Compound, System, Theory, Remark, Segregation energy from its most stable site in bulk Cu (negative if bound) [eV]
interstitial O at the asymmetric 52.2° grain boundary (3 -4 0)/(2 -11 10) (Σ75) in fcc Cu, "site ranked 87 of 96 from the most stable by a learned potential, 1.04 solute atoms per nm²", PBEsol, not checked against measurements, -0.22